- Ta8Pd(100) surface (I4/mmm, tetragonal), 14.4 Å thick film: HISS WF 3.8 eV
- Mo6CoAg (Pm-3, cubic), Pt_Ag, site fraction 1/4: DFT (PBEsol) lattice parameter a 4.909 Å, average nearest-neighbor distance at the 12-coordinate dopant site 2.752 Å, volumetric strain based on volume per atom -0.218 %